Computed values

[PET-OMat-S (machine-learned potential)] Rh3Ni [Pm-3m, No. 221]: shear modulus (Hill average) = 114.5 GPa, Young's modulus (Hill average) = 294.9 GPa, elastic constant C11 = 333.9 GPa, elastic constant C12 = 179.5 GPa, elastic constant C44 = 149.2 GPa, Poisson's ratio (Hill average) = 0.287
[hybrid DFT (HSE06)] CuBiS2 [Fdd2, No. 43], (100) surface plane, 9.5 Å thin film: calculated band gap = 1.5 eV; vs experiment: bulk CuBiS2 (Pnma): band gap 1.65 eV
[DFT (PBEsol)] Pd2Cu2Sn [C2/m, No. 12], (010) surface plane, 8.0 Å thin film: calculated band gap = 0.0 eV
[HISS] SnSiGe2 [Pmc21, No. 26], (010) surface plane, slab thickness 14.2 Å, H-passivated: ionization energy = 4.7 eV
[hybrid DFT (HSE06)] Cs4CrTe4 [I-42m], (110) surface, 5.3 Å film (remark: doubtful: the step to a band edge, which was taken from another method's bands, may not hold here): ionization energy = 3.8 eV
[DFT (PBEsol)] Sr5Ca2 [C2/c, No. 15], (001) surface plane, 5.3 Å thin film: mean distance to the nearest neighbour = 3.720 Å, distance between the film's outermost nuclei = 4.757 Å, shortest distance between two atoms = 3.671 Å
[DFT (PBEsol)] Ru2PtNiAl4 [P4/mmm], Li substituting for Ni, 1 in 4: density of states within about 0.4 eV of the Fermi level = 0.300 states/eV per atom
[hybrid DFT (HSE06)] MgYNiCu [F-43m, No. 216], (110) surface plane, 9.2 Å thin film: calculated band gap = 0.0 eV
[DFT (PBEsol)] YRhAu2 [P4/mmm, No. 123], neutral Rh vacancy, periodic cell with 32 atoms: density of states within about 0.4 eV of the Fermi level = 0.331 states/eV per atom
[DFT (PBEsol)] AgGa3As2Se2 [P-4m2, No. 115], Hg substitutional on Ag, 1-in-4 replacement: substitution energy = 0.4 eV
[BEEF-vdW] CoAg3Cu2 [P3m1, No. 156], (11-20) surface plane, 8.2 Å thin film (remark: doubtful: it includes the strain energy of another functional's geometry): surface energy = 0.9 J/m2
[r²SCAN+rVV10+SOC] 4Hb-TaS2 [P63/mmc, No. 194], Pt substitutional on Ta (site 1 of 2), 1-in-12 replacement: density of states within about 0.4 eV of the Fermi level = 0.459 states/eV per atom
[r²SCAN+rVV10] CoPt2Ge4 [C2/m, No. 12]: volume = 16 Å³/atom
[WC] ZrNiAuAl [P-3m1]: density of states within about 0.2 eV of the Fermi level = 0.495 states/eV per atom
[DFT (PBEsol)] CoIrSb2P2 [Pc, No. 7]: energy of formation = -0.5 eV/atom
[DFT-LDA] Ta2Mo [I4/mmm, No. 139], (110) surface plane, 4.5 Å thin film (remark: doubtful: it includes the strain energy of another functional's geometry): surface energy = 3.1 J/m2
[DFT (r2SCAN)] Cs2PuO2Cl4 [C2/m, No. 12] (remark: doubtful: the run may have ended in a false, metastable or unconverged electronic or spin state): largest spin moment on one atom = 2.391 μB
[optB88-vdW] Z phase (NbCrN), B substitutional on N, 1-in-8 replacement (remark: doubtful: it includes the strain energy of another functional's geometry): substitution energy = 2.3 eV
[hybrid DFT (HSE06)] Hf3Mn2Ir [P4/mmm, No. 123], (101) surface plane, 12.0 Å thin film: work function = 3.4 eV
[HSEsol] FeNi5 [Cmmm, No. 65]: calculated band gap = 0.0 eV
[DFT (r2SCAN)] Mn2Cr3FeO8 [R-3m, No. 166], neutral Fe-on-Mn antisite, periodic cell with 28 atoms: mean outward shift of the defect site's first shell of neighbours = -0.052 Å, largest shift of a host atom = 0.066 Å
[DFT (r2SCAN)] Ta2Cr2MoFe [C2/m, No. 12]: density of states within about 0.4 eV of the Fermi level = 0.719 states/eV per atom, spin polarisation near the Fermi level = 21.09 %, largest spin moment on one atom = 2.473 μB
[DFT (PBEsol)] Nb4Cr2RuPd [Pm, No. 6]: mean distance from Cr to its 14 nearest neighbours = 2.880 Å, mean distance from Nb to its 14 nearest neighbours = 2.889 Å
[rev-vdW-DF2] Sr2PdAuIn4 [Amm2, No. 38], (010) surface plane, 9.1 Å thin film (remark: doubtful): density of states within about 0.2 eV of the Fermi level = 0.615 states/eV per atom